{"formula": "trigonal Al2B3InP3Sb3", "sg": "P31m", "xc": "PBEsol+D3", "E_mix (ref. InBPSb and AlBPSb, both P3m1) [meV/atom]": -5.980}